{"formula": "KTlHg3Se4", "sg": "C2/m", "xc": "r²SCAN+rVV10", "formation energy per atom [eV per atom]": -0.50}
{"formula": "Bi2O8Pb5", "sg": "P1", "xc": "r²SCAN+rVV10", "formation energy per atom [eV per atom]": -1.22}
{"formula": "Ag3Co2F7", "sg": "P1", "xc": "r²SCAN+U", "formation energy per atom [eV per atom]": -1.75}
{"formula": "CuScSi", "sg": "P-62m", "xc": "DFT (PBE)", "formation energy per atom [eV per atom]": -0.67}
{"formula": "BeN4V2", "sg": "I-4", "case": "no spin", "xc": "DFT (r2SCAN)", "formation energy per atom [eV per atom]": -0.77}
{"formula": "Li2Mn2O5", "sg": "P-1", "xc": "DFT (r2SCAN)", "formation energy per atom [eV per atom]": -2.14}
{"formula": "Fe2Se4Zn", "sg": "I-4", "xc": "DFT (r2SCAN)", "formation energy per atom [eV per atom]": -0.47}
{"formula": "WBe22", "sg": "Fd-3m", "xc": "DFT (r2SCAN)", "formation energy per atom [eV per atom]": -0.04}
{"formula": "AsCs4I", "sg": "P21/m", "xc": "DFT (r2SCAN)", "formation energy per atom [eV per atom]": -0.87}
{"formula": "As2S11Si4", "sg": "Cm", "xc": "DFT (r2SCAN)", "formation energy per atom [eV per atom]": -0.55}
{"formula": "CaCr2O4Sr", "sg": "P4/mmm", "xc": "r²SCAN+rVV10", "formation energy per atom [eV per atom]": -2.61}
{"formula": "CrO3Sr2", "sg": "Cmcm", "xc": "r²SCAN+U", "formation energy per atom [eV per atom]": -2.67}